Cs2AuSbCl6 (P4/mmm)
functional: PET-MAD-S 1.6 (machine-learned potential)
formation energy: -1.37 eV/atom

BaTiPCl (R3m), constrained to the BaHfPCl lattice
functional: PW91
remark: doubtful
density of electronic states g(E) within roughly 0.2 eV on either side of the Fermi level: 0.609 states/eV per atom